First-principles data

At the r2SCAN level, Sr₂NiPd₃Sb₄ (strontium nickel palladium antimonide) (space group P-4m2, No. 115) shows a CIELAB lightness of 71, a CIE a* of 8, a colour coordinate b* of 12 and a chroma in the CIE L*a*b* colour space of 14.
According to r2SCAN, the Mo-Al compound Mo₄Al₃ (space group I4/mmm, No. 139) has a CIELAB lightness of 76, a CIE a* of 3, a colour coordinate b* of -4 and a chroma in the CIE L*a*b* colour space of 5.
At the r2SCAN level, LaNi2Sn2 (space group P4/nmm) shows a CIELAB lightness of 72, a CIE a* of 3, a colour coordinate b* of 5 and a chroma in the CIE L*a*b* colour space of 6.
At the r2SCAN level, the Ni-Ir compound NiIr₂ (space group I4/mmm, No. 139) shows a CIELAB lightness of 88, a CIE a* of 3, a colour coordinate b* of 1 and a chroma in the CIE L*a*b* colour space of 3.
At the r2SCAN level, LaFe₂Si₂ (lanthanum iron silicide) (space group I4/mmm, No. 139) shows a CIELAB lightness of 74, a CIE a* of 0.00, a colour coordinate b* of 2 and a chroma in the CIE L*a*b* colour space of 2.
At the r2SCAN level, Ga₄As₃N (space group P-43m, No. 215) shows a CIELAB lightness of 61, a CIE a* of 1, a colour coordinate b* of -7 and a chroma in the CIE L*a*b* colour space of 7.
At the r2SCAN level, BaYSi₄ (barium yttrium silicide) (space group Pbam, No. 55) shows a CIELAB lightness of 76, a CIE a* of 2, a colour coordinate b* of 5 and a chroma in the CIE L*a*b* colour space of 6.
According to r2SCAN, AuRhSe₄ (gold rhodium selenide) (space group C2/m, No. 12) has a CIELAB lightness of 80, a CIE a* of -1, a colour coordinate b* of 4 and a chroma in the CIE L*a*b* colour space of 4.
At the r2SCAN level, the Hf-Zr-Zn-In compound HfZrZn₂In (space group Amm2, No. 38) shows a CIELAB lightness of 77, a CIE a* of 1, a colour coordinate b* of 1 and a chroma in the CIE L*a*b* colour space of 1.
At the r2SCAN level, LaPtGe3 (space group I4mm) shows a CIELAB lightness of 80, a CIE a* of 1, a colour coordinate b* of 3 and a chroma in the CIE L*a*b* colour space of 4.
At the r2SCAN level, Ca₂N₂F (space group C2/c, No. 15) shows a CIELAB lightness of 53, a CIE a* of 20, a colour coordinate b* of 27 and a chroma in the CIE L*a*b* colour space of 34.
According to r2SCAN, Nb₅Au₄Si₄ (niobium gold silicide) (space group I4/m, No. 87) has a CIELAB lightness of 76, a CIE a* of 1, a colour coordinate b* of 1 and a chroma in the CIE L*a*b* colour space of 1.
At the r2SCAN level, the Sc-Sn compound Sc₃Sn₂ (space group P4/mbm, No. 127) shows a CIELAB lightness of 73, a CIE a* of 0.00, a colour coordinate b* of 5 and a chroma in the CIE L*a*b* colour space of 5.
According to r2SCAN, the Sc-Ti-Fe compound ScTi₅Fe₆ (space group Immm, No. 71) has a CIELAB lightness of 81, a CIE a* of 1, a colour coordinate b* of 0.00 and a chroma in the CIE L*a*b* colour space of 1.
At the r2SCAN level, the Ac-Pt-Pb compound AcPt₂Pb (space group Pmma, No. 51) shows a CIELAB lightness of 78, a CIE a* of 4, a colour coordinate b* of 6 and a chroma in the CIE L*a*b* colour space of 7.
According to r2SCAN, the Sc-Zr-Ir compound Sc₃ZrIr₄ (space group R-3m, No. 166) has a CIELAB lightness of 73, a CIE a* of 8, a colour coordinate b* of 14 and a chroma in the CIE L*a*b* colour space of 16.